Calculated properties

Calculations on an O atom (bonded to 3 In; to 4 In without the defect; 3.19 Å from the defect) at interstitial H (charge -1; as H on metal; nearest metals In at 1.8 Å, In at 1.9 Å, Zn at 3.0 Å, In at 3.2 Å and Ga at 3.2 Å) in amorphous 3:2:1 indium-gallium-zinc oxide with r2SCAN (remark: not checked against measurements; a learned potential made the glass; usually not the lowest form at this charge; includes a lasting rearrangement of the glass; without the cell's charged background, about 0.2 eV higher per unit of positive charge; with the core hole its sign may differ) yield an initial-state O 1s binding-energy shift (relative to its element's mean in the defect-free film) of -0.13 eV and an initial-state O 1s binding-energy shift (relative to the same atom without the defect) of 0.11 eV.
With DD-PBE0 on r²SCAN geometries, we obtain for an extra Ir atom in amorphous Y2Si2O7 (charge 0, mean over cells' lowest sites) (remark: not checked against measurements; a learned potential made the glass; the glass settled further in some cells) a solution energy (against a free Ir atom) of -2.32 eV.
With rev-vdW-DF2, we obtain for a single Al adatom on bare β-Si3N4(0001) (remark: the same calculation in r2SCAN+rVV10 missed its lab check on barriers; it lies within the top layers, so is no ordinary adatom; the surface is metastable, as it has a lower form) a hopping diffusion barrier in the easiest direction of 1.369 eV.
Calculations on polar orthorhombic (Pca21) ZrO2 with Ca on 3.12% of the cation sites and Nb on 6.25% of the cation sites (stress-free, one quasi-random Zr29Nb2CaO64 cell, uniform polarization reversal through the tetragonal structure) with r²SCAN+rVV10 yield a volume per cation site (at the transition state) of 34.02 Å³ and a calculated band gap (at the transition state) of 3.75 eV.
Calculations on a lone Ta adatom at a square-microfaceted A step on Hf(0001) with RPBE (remark: the same calculation in r2SCAN+rVV10 missed its lab check on metal adatoms; functionals disagree on its spin; the slab's magnetism may be an artefact) yield an adsorption energy at the step's foot, from the free atom (negative if bound) of -6.221 eV.
Calculations on the etch step (*O)SiF3 + HF(g) + NH3(g) → *OH + NH3(g) + SiF4(g) (HF breaking the last Si-O back bond, with NH3 as the proton's relay; once the site has reacted with 2 HF) on α-SiO2 (cristobalite) (101) functionalized with 4.9 NH2 groups per nm² (1.63 nm² cell) with HSE06-D3(BJ)//r²SCAN+rVV10 (remark: the surface is metastable, as it has a lower form) yield a calculated gap of the thin slab with its surface states (before the step) of 6.13 eV, a highest occupied level of the slab (before the step, relative to vacuum) of -6.96 eV, a lowest unoccupied level of the slab (before the step, relative to vacuum) of -0.83 eV, a calculated gap of the thin slab with its surface states (after the step, with any gaseous product gone) of 5.86 eV, a highest occupied level of the slab (after the step, with any gaseous product gone, relative to vacuum) of -6.64 eV and a lowest unoccupied level of the slab (after the step, with any gaseous product gone, relative to vacuum) of -0.78 eV.
With PBEsol on r²SCAN geometries, we obtain for dissolved Pt in ZrC (Fm-3m) (rich limits set by the pure elements or spontaneous vacancies, ignoring other compounds) (remark: the same calculation in r2SCAN missed its lab check) an equilibrium activation energy of diffusion by C vacancies, from its most stable site (Zr-rich) of 3.07 eV and an equilibrium activation energy of diffusion by C vacancies, from its most stable site (C-rich) of 4.37 eV.
With HSE06, we obtain for O_i in a-In-Ga-O (In:Ga = 1:5) (at a site where it rests at charge 0 as a peroxide ion, with O bonded to Ga at 2.00 Å, Ga at 2.02 Å, and O bonded to Ga at 1.86 Å, In at 2.52 Å) (remark: a learned potential made the glass; not checked against measurements, and a related check on crystals missed; a single hole may be bound too weakly; one site in one model; includes a lasting rearrangement of the glass) a transition level above valence band (-1/-2) of 1.35 eV.
Calculations on the elementary step CFO* → CF* + O* on O-covered Ru(0001) with 9.8 preadsorbed O atoms per nm² (1.02 nm² cell) with RPBE//rev-vdW-DF2 (remark: not checked against measurements) yield a reaction energy (each species adsorbed separately) of 0.12 eV.
With transition-state theory with Eckart tunneling on PW6B95-D3(BJ)//ωB97X-D3(BJ), we obtain for the gas-phase protolysis Ir(EtCp)(CO)2 + CH3OH → Ir(CH3O)(CO)2 + EtCpH (EtCpH: 1-ethylcyclopentadiene) (remark: the same calculation in ωB97M-V missed its lab check on rates; part of the path wasn't followed, so the barrier may be higher) a log10 of the rate constant in cm³ molecule⁻¹ s⁻¹ (100 °C, high-pressure limit) of -30.7, a log10 of the rate constant in cm³ molecule⁻¹ s⁻¹ (200 °C, high-pressure limit) of -26.5, a log10 of the rate constant in cm³ molecule⁻¹ s⁻¹ (300 °C, high-pressure limit) of -24.3 and a log10 of the rate constant in cm³ molecule⁻¹ s⁻¹ (400 °C, high-pressure limit) of -22.9.
With DD-PBE0 on HSE06 geometries, we obtain for S on C's site next to a vacancy of Si in 4H-SiC (P63mc) (4H polytype, charge +1, spin 3/2, on the hexagonal site of Si and the quasi-cubic site of C, about Cs symmetry, nucleus: C with 3 Si at 1.84 to 1.85 Å, with the most spin, mean of 3 alike) (remark: a state with opposed spins is lower; the ground state is unsure) an isotropic ¹³C hyperfine coupling a of 31.8 MHz, an axial ¹³C hyperfine coupling b (A∥ = a + 2b) of 20.8 MHz and a net spin on the atom (in its Voronoi cell) of 0.724 electrons.
With PBEsol, we obtain for H at the coincidence boundary between Ru (0001) and trigonal α-quartz SiO2 (0001) terminated by O (one solute atom per 0.82 nm², matched at 13:4 surface cells, rotated by 13.9°, SiO2 strained by -0.9% and -0.9%) (remark: not checked against measurements; an idealized interface, with no sites tried inside the SiO2; includes a shift of the silica, which depends on the coverage) a segregation energy from an interstitial site in bulk Ru (negative if bound) (most stable site) of -1.22 eV.
With r2SCAN, we obtain for an O atom (bonded to 3 In and 1 Zn; 2.63 Å from the defect) at an O vacancy holding two H (charge 0; as two H on metals; the missing O was bonded to 1 In, 1 Ga and 2 Zn; nearest metals In at 2.1 Å, Zn at 2.1 Å, Zn at 2.1 Å, Ga at 2.5 Å and Zn at 3.4 Å) in amorphous 1:1:2 indium-gallium-zinc oxide (remark: not checked against measurements; a learned potential made the glass; with the core hole its sign may differ) an initial-state O 1s binding-energy shift (relative to its element's mean in the defect-free film) of 0.10 eV and an initial-state O 1s binding-energy shift (relative to the same atom without the defect) of -0.24 eV.
With rev-vdW-DF2, we obtain for N diffusion into the stepped Rh(211) surface (1.4 N atoms/nm², from its most stable site on the surface to that up to 2.15 Å deep) (remark: this method missed its lab check) an overall barrier (without zero-point energy) of 1.56 eV, a zero-point correction to the barrier of -0.01 eV and a rate prefactor (300 °C) of 7.2e+12 s⁻¹.
Calculations on In2O3:Hf (Ia-3, [Hf] = 4.8×10²⁰ cm⁻³, 1.56% of In sites) (periodic array of neutral dopants, site beside 6 O, at the undoped r2SCAN lattice, site symmetry 2, no spin-orbit coupling) with r2SCAN (remark: not checked against measurements; another form is close in energy, and other methods may prefer it) yield a shift of the valence band edge on doping (aligned at the host's cores) of -0.022 eV, a spectral weight kept by the valence band edge of 96 %, a share of the valence band edge on Hf of 0.0 %, a shift of the conduction band edge on doping (aligned at the host's cores) of 0.014 eV, a spectral weight kept by the conduction band edge of 99 % and a share of the conduction band edge on Hf of 0.4 %.
Calculations on TaCl5 adsorbed on Al-terminated Al3Ta(110) precovered with 7.2 CH3 per nm² (1.4 nm² cell) with RPBE//rev-vdW-DF2 (remark: the layer has a lower arrangement that the search missed; a rough estimate, and no saddle; the path's top lies elsewhere) yield an energy to press the molecule through the layer, relative to the gas of 4.18 eV.
Calculations on Zn at the Σ7 symmetric tilt GB with (321) boundary plane and [-111] rotation axis in fcc Ir (one solute atom per 0.83 nm²) with PBEsol (remark: only its sign in r2SCAN was checked against measurements) yield a Rice-Wang change in the work of separation per solute atom (negative if embrittling) (solute left where the cleavage finds it) of -0.68 eV.
With r²SCAN + T-matrix, we obtain for a substitutional erbium impurity at the gallium site in monoclinic gallium(III) oxide (octahedral Ga site, neutral) (remark: not checked against measurements) a lowest resonant phonon-scattering frequency (sharp or broad, from the scattering phase shifts) of 2.0 THz.
Calculations on Hf0.5Zr0.5O2 with the monoclinic P21/c structure and dual cation substitution by Ca (3.12%) and W (3.12%) (stress-free, one quasi-random Hf15Zr15CaWO64 cell) with HSE06 (remark: not checked against measurements) yield a calculated band gap (counting any defect levels) of 3.83 eV.
With a mean-field microkinetic model on rev-vdW-DF2 (worse than guessing on published processes), we obtain for thermal ALD of PtSi on Si-terminated PtSi(011) (axes b < a < c) from Pt(CH3)3Cp, then SiH3Cl (doses: 10 Pa for 2 s then 100 Pa for 10 s, with 5 s purges) (remark: this model missed its lab check; the model has no sink for the precursor's carbon, so any that stays limits growth; saturation is unsure, as dense layers rebuild the surface; no growth of PtSi; that may be false, as this functional puts deposition too far uphill) a net Pt growth per cycle (200 °C) of 0.00 atoms/nm² and a net Si growth per cycle (200 °C) of 0.00 atoms/nm².
Calculations on a substitutional bismuth impurity at the aluminum site in cubic aluminum antimonide (F-43m, #216) with r²SCAN+rVV10 with HSE06 band edges yield a zero phonon line (electron capture at charge +1) of 1.03 eV.
Calculations on molybdenum at an interstitial site in cubic scandia (Ia-3, #206) with HSE06 yield a distance from the Mo atom to its nearest neighbour, O (charge 0) of 2.19 Å.
With r2SCAN, we obtain for a substitutional strontium impurity at the gallium site in monoclinic Al7GaN8 (Cm, #8) (an ordered alloy) a unpaired electrons (charge 0) of 1 and a unpaired electrons (charge -1) of 0.0.
Calculations on the reaction Ta(CH3)3Cl2* → Ta(CH3)3Cl* + Cl* on Si-terminated TaSi2(10-12) precovered with 7.9 Cl per nm² (1.53 nm² cell) with optB88-vdW//rev-vdW-DF2 (remark: the same calculation in rev-vdW-DF2 missed its lab check on clean surfaces' barriers; the layer has a lower arrangement that the search missed; the surface itself rearranges; counts from the reactant's rearranged layer; the top may be too high, as its layer is in a higher form than the reactant's; may include a further rebuilding of the surface; no saddle was found on the path) yield an energy of the proposed path's top relative to the gas-phase reactant of 0.64 eV.